PBEsol on HSE06 geometries gives the Y-Sn pair (Y<sub>Hf</sub>–Sn<sub>Hf</sub>) in monoclinic HfO<sub>2</sub> (P2<sub>1</sub>/c, #14) (charge +1, spin 1, about C1 symmetry, nucleus: Y with 7 O at 2.20 to 2.38 Å, part of the defect, 2.25 Å from the atom with the most spin) (remark: the isotropic part lacks core polarization) an A<sub>iso</sub>(⁸⁹Y) of -2.36 MHz and an Y-89 axial HFCC b (A∥ = a<sub>iso</sub> + 2b) of -1.55 MHz.

DFT-HSE06 predicts that Pd on Ge's site in rutile GeO2 (P42/mnm) (charge -1, spin 1/2, about C2h symmetry, nucleus: Ge with 6 O at 1.80 to 1.92 Å, 3.47 Å from the atom with the most spin, mean of 4 alike) (remark: the isotropic part lacks core polarization) has an a<sub>iso</sub>(⁷³Ge) of -6.93 MHz and a ⁷³Ge axial hyperfine parameter b (defined by A∥ = a + 2b) of -0.38 MHz.

r²SCAN+rVV10 gives tetragonal (P42/nmc) Hf0.5Zr0.5O2 with S on 1.56% of the anion sites (stress-free, one quasi-random Hf16Zr16O63S cell) an ECN of S of 3.9 and a mean bond length around S of 2.494 Å.

transition-state theory with Eckart tunneling on PBE0-D3(BJ)//ωB97X-D3(BJ) predicts that the gas-phase conversion of Hf(CH<sub>3</sub>O)<sub>2</sub>(NH<sub>2</sub>)<sub>2</sub> to Hf(CH<sub>3</sub>O)(NH<sub>2</sub>)<sub>3</sub> via protonolysis by NH<sub>3</sub> with release of CH<sub>3</sub>OH (remark: the same calculation in ωB97M-V missed its lab check on rates) has a log10 of the high-pressure-limit rate constant (cm³ molecule⁻¹ s⁻¹) at 100 °C of -19.0, a log10 of the high-pressure-limit rate constant (cm³ molecule⁻¹ s⁻¹) at 200 °C of -17.0, a log10 of the high-pressure-limit rate constant (cm³ molecule⁻¹ s⁻¹) at 300 °C of -16.2 and a log10 of the high-pressure-limit rate constant (cm³ molecule⁻¹ s⁻¹) at 400 °C of -15.8.